Within r²SCAN, Sr3Pt4Cd7 [C2/m, #12] is found to have a volume of 23.2 Å³ per atom.
Within r2SCAN+rVV10, KSbS2 [P2_1/c, #14] is found to have a volume of 27.8 Å³ per atom.
Zr10In3Bi3 [P-62m, #189] was studied in r²SCAN, where its volume equals 23.3 Å³ per atom.
CoNb3S6 [P6_322, #182] was studied in r²SCAN, where its volume equals 17.5 Å³ per atom.